When Hf$_{3}$Ba$_{4}$O$_{10}$ in No. 139 is calculated with PBEsol, the electron effective mass is 0.49 m_e.

When GaS in No. 166 (-2% equibiaxial strain in (10$\bar{1}$0)) is calculated with r2SCAN+rVV10, the electron effective mass is 0.50 m_e.

We ran PBEsol on Ba2LaTaO6 in R-3 (remark: doubtful: the cell's symmetry or starting geometry may have kept it from a lower structure) and found that its electron effective mass is 0.84 m_e.

We ran r2SCAN on YBO$_{2}$Se in No. 36 ([010] axis strained uniaxially by -1.2%) and found that its electron effective mass is 1.11 m_e.